Computed values

| crystal | symmetry | system | functional | result |
|---|---|---|---|---|
| ordered inverse spinel MgIn2O4 | P4_122 | neutral oxygen-site vacancy (V_O) | r²SCAN | vacancy-induced change in total magnetic moment 0.00 μ_B |
| Y4Ni3Ir | Pmm2 | - | r²SCAN | rms Fermi velocity 3.74 10⁵ m/s; unscreened plasma frequency along a 3.94 eV; b-axis plasma frequency 4.22 eV; c-axis plasma frequency 2.38 eV |
| ThCCl | C2/m | - | HSE | theoretical bandgap 0.00 eV |
| Mn3FeRh2As3 | Amm2 | - | r²SCAN | mean atomic volume 14.8 Å3/atom |